Computed values

DFT (PBE) predicts that GeO6Si2 (No. 5) (-2.25% biaxial strain parallel to (100), zero out-of-plane strain) has an energy relative to the unstrained cell of 4.955 meV/atom and a mean in-plane stress, positive in tension of -2.419 GPa.